Calculated properties

Crystal & Case & Functional & Remark & Ru 3d5/2 binding energy shift relative to the substrate peak [eV] \\
\hline
clean (110) surface of RuAl & surface Ru atom (bonded to 6 Al and 4 Ru, and to F of the adsorbate; 0.1 Å above the adsorbate-free surface's top heavy atom) beside intact adsorbed CF3, coverage 1.00 per nm² & RPBE ΔSCF on r2SCAN+rVV10 geometries & its lab check passed, but had no case like this; at best metastable, as a reacted form is lower & -0.07 \\